Simulation summary

According to DFT (r2SCAN), SrCdPF in P4/nmm has a heat of formation of -2.0 eV atom⁻¹. At the DFT (r2SCAN) level, Sr2ZnZrS5 in Cmc21 shows an unsigned quadrupole coupling constant (QCC) of Zr of 24.3 MHz and a highest Zr NQR frequency of 7.05 MHz. According to DFT (r2SCAN), La2RhIrSn4 in Amm2 has a N(E_F) with SOC of 0.44 per eV per atom. According to DFT (r2SCAN), BaPd3Zn9 in C2/m has an intraband plasma frequency of 4.35 eV, a r.m.s. Fermi speed of 5.62 ×10⁵ m/s, a ρλ of 15.6 ×10⁻¹⁶ Ω m², a ħω_p,min of 4.16 eV, a highest plasma frequency ω_p in any direction of 4.45 eV and a resistivity scaling figure of merit ρλ for the best axis of 15.3 ×10⁻¹⁶ Ω m². According to r2SCAN+rVV10, CsCuNpS3 in Cmcm has a magnitude of the Np spin magnetic moment with spin-orbit coupling of 2.81 Bohr magnetons and a spin contribution to the total magnetic moment with SOC of 2.88 μB per formula unit. At the DFT (r2SCAN) level, La2NiIr4Sn3 in P-4m2 shows a volume of 21 Å³ per atom. According to DFT (r2SCAN), La2MnNiGe4 in Amm2 has a principal component of the electric field gradient at the manganese site of 1.83 ×10²¹ V/m², a quadrupole asymmetry parameter for manganese of 0.89, an unsigned quadrupole coupling constant (QCC) of Mn of 14.6 MHz, a highest Mn NQR frequency of 3.94 MHz, a principal component of the electric field gradient at the nickel site of -1.36 ×10²¹ V/m² and a quadrupole asymmetry parameter for nickel of 0.77. According to DFT (r2SCAN), ThSn2 in Cmcm has an ε_1 at 633 nm of 0.15 and an imaginary relative permittivity (2nk) at 633 nm of 22. According to DFT (r2SCAN), BaCu2F7 in C2/c has a d ln μ/d ln V of the magnetic moment μ of 0.00 and a bulk modulus −V(∂P/∂V) of 72.3 GPa. At the DFT (r2SCAN) level, Ba5AgAu in P21/m shows a heat of formation of -0.3 eV atom⁻¹. According to DFT (r2SCAN), YCoAs2 in P4/nmm has an occupied As 4p band center relative to the Fermi level of -3.80 eV. According to DFT (r2SCAN), Hf4Ti2C3S3 in C2/c has a N(E_F) with SOC of 0.19 per eV per atom and an atomisation energy per atom including spin-orbit effects of 6.87 eV atom⁻¹. At the r2SCAN+rVV10 level, Th4OsRhTe2 in P2/m shows an average Bader volume of Th of 24.1 Å³, an average Bader volume of Os of 30.0 Å³, an average Bader volume of Rh of 28.4 Å³ and an average Bader volume of Te of 38.1 Å³. At the r2SCAN+rVV10 level, Dy(NO3)3 in P21/c shows a stiffness matrix element C11 of 51.4 GPa, a stiffness matrix element C12 of 19.5 GPa, a stiffness matrix element C13 of 14.0 GPa, a stiffness matrix element C22 of 98.5 GPa, a stiffness matrix element C23 of 7.1 GPa and a stiffness matrix element C33 of 48.2 GPa. At the DFT (r2SCAN) level, V5Fe4P4 in I4/m shows a principal component of the electric field gradient at the iron site of -1.83 ×10²¹ V/m², a quadrupole asymmetry parameter for iron of 0.32, a principal component of the electric field gradient at the phosphorus site of 1.86 ×10²¹ V/m² and a quadrupole asymmetry parameter for phosphorus of 0.35. According to DFT (r2SCAN), LaCu4Au8 in I4/mmm has an average interband ε₂ between 800 and 2500 nm of 55.